DFT results

Task: estimate the DFT (r2SCAN) result for a (0001)-oriented Fe3 Ge2 Zr1 surface (space group P63/mmc).
Answer: r²SCAN adsorption energy of H -1.06 eV, r²SCAN adsorption energy of O -3.00 eV and r2SCAN adsorption energy of H relative to that of O 1.94 eV

Q: What does DFT (r2SCAN) give for Ni3 Sb1 Sn2 (space group Cmcm) (remark: −0.11 eV and −0.69 eV on other faces)?
A: The r²SCAN adsorption energy of H is -0.619 eV.

Q: What does DFT (r2SCAN) give for the (111) surface of Ta4Ni2N (space group Fd-3m)?
A: The r²SCAN adsorption energy of H is -1.05 eV.

Task: estimate the DFT (r2SCAN) result for a (110)-oriented Cu2 Ti3 surface (space group I4/mmm).
Answer: r²SCAN adsorption energy of H -0.93 eV, r²SCAN adsorption energy of Cl -2.99 eV and r2SCAN adsorption energy of H relative to that of Cl 2.06 eV

Q: What does DFT (r2SCAN) give for a (001)-oriented Nb3 Se2 Ta1 surface (space group C2/m)?
A: The r²SCAN adsorption energy of H is -0.28 eV, the r²SCAN adsorption energy of Cl is -1.50 eV and the r2SCAN adsorption energy of H relative to that of Cl is 1.22 eV.

Task: estimate the DFT (r2SCAN) result for a (01-18)-oriented Co1 Fe6 Si1 surface (space group R3m) (slab: large).
Answer: r²SCAN adsorption energy of H -0.73 eV, r²SCAN adsorption energy of N -1.29 eV and r2SCAN adsorption energy of H relative to that of N 0.56 eV

Q: What does DFT (r2SCAN) give for a (100)-oriented GdFeO3-type SrRuO3 surface (slab: large)?
A: The r²SCAN adsorption energy of H is -0.967 eV.

Task: estimate the DFT (r2SCAN) result for a (111)-oriented Mn3 Ni1 surface (space group P-4m2) (slab: large).
Answer: r²SCAN adsorption energy of H -0.68 eV, r²SCAN adsorption energy of N -0.99 eV and r2SCAN adsorption energy of H relative to that of N 0.31 eV